Simulation summary

We ran r2SCAN on an O atom (bonded to 3 Ga; 2.72 Å from the defect) at an O vacancy holding two H (charge +2; as one H on metal and a hydroxyl; the missing O was bonded to 2 Ga and 1 Zn; nearest metals Ga at 1.9 Å, Ga at 2.2 Å, Zn at 2.6 Å, Ga at 3.0 Å and Ga at 3.6 Å) in amorphous In-Ga-Zn-O (In:Ga:Zn = 1:4:1) (remark: such values missed their lab check; a learned potential made the glass) and found that its C_Q(¹⁷O) is 5.94 MHz and its quadrupolar asymmetry is 0.23. When a freestanding (-111)-oriented monoclinic Hf0.5Zr0.5O2 (P21/c) thin film with a thickness of 6 cation layers (Hf and Zr in alternate planes, with 2 H2O taken up on each face, doped with 2 La for Hf and 1 O vacancy per 44 Å² cell, dopants in the second cation layer at the face with the higher vacuum level before doping) is calculated with r2SCAN+rVV10 (remark: not checked against measurements; sensitive to the arrangement of H; the k-mesh can miss a band edge), the surface ionization energy, face with the higher undoped-film vacuum level is 6.48 eV, the IE on the side of the slab with the lower vacuum level before doping is 6.52 eV, the electron affinity at the face with the higher vacuum level before doping is 2.28 eV, the χ, face with the lower vacuum level pre-doping is 2.32 eV and the calculated bandgap energy (counting any surface states) is 4.20 eV. When the [TaO(C2H3O2)2(OH)2(H2O)]⁻ anion in water (octahedral, singlet, ligand bound by 2 carboxyl O; ligand, in any protonation state: acetate) is calculated with B3LYP-D4/C-PCM with 12 explicit outer waters, the average Ta–O(carboxyl) bond length is 2.180 Å, the mean distance from tantalum to its oxo oxygen atoms is 1.788 Å, the ⟨r(Ta–OOH)⟩ is 1.957 Å, the average Ta–O distance to the coordinated water molecules is 2.197 Å, the no. of H-bonds donated to outer H₂O is 2 and the number of H-bonds accepted from outer-shell waters is 7. We ran HSE06 ΔSCF on r2SCAN+rVV10 geometries on a C atom (bonded to 3 H and O) of intact adsorbed SiMe3(OMe) on clean anatase TiO2(101) surface (surface coverage 0.86 nm⁻²) (remark: its lab check passed, but had no case like this) and found that its C 1s BE (vs. E_vac of the adsorbate-free surface, one-point calibration to experiment) is 292.06 eV. When the reaction AlMe2(OiPr) → AlMe(OiPr)* + Me* (dissociative adsorption) on clean (0001) surface of Co (0.84 nm² surface cell) is calculated with r2SCAN+rVV10 (remark: the saddle covers only a later part of the step), the d(Al–C) at the TS (bond cleaved) is 2.74 Å and the νi(TS), lower bound is 48 cm^-1. We ran ωB97X-D3(BJ) on the gas-phase protolysis MoH2(EtCp)2 + CH3OH → MoH2(CH3O)(EtCp) + EtCpH (EtCpH: 1-ethylcyclopentadiene) and found that its Mo–C bond distance (reacting bond, first reactant) is 2.22 Å, its Mayer bond order (MBO) of the reactive Mo–C bond in the first reactant is 2.37, its Hirshfeld charge of Mo in the first reactant is 0.35 e, its length of the reacting H–O bond in the second reactant is 0.96 Å and its MBO of the reacting H–O bond in reactant 2 is 0.98. We ran r2SCAN on GeTe in R3m (polar rhombohedral structure, in shear on (01-1-1) along [10-11], other stresses relaxed) and found that its min. phonon freq. (3.9% shear strain, small-supercell q-points, excl. Γ acoustic modes, imaginary if < 0) is 1.48 THz. We ran HSE06 on a complex of chlorine substituting for oxygen and strontium substituting for zirconium in monoclinic zirconia in P21/c (charge -2, spin 1/2, on the O site with 3 Zr at a mean 2.09 Å, about C1 symmetry, nucleus: Zr with 7 O at 2.05 to 2.27 Å, 5.57 Å from the atom with the most spin) and found that its spin density integrated over the atom's Voronoi cell is 0.004 electrons, its s-orbital spin population in the atom's PAW sphere is 0.001 electrons and its d-projected spin magnetization within the atom's PAW sphere is 0.003 electrons.